{"compound": "Pb3HfZr2O9", "space_group": "P3m1, trigonal", "method": "LAK", "m_e* [m₀]": 0.38}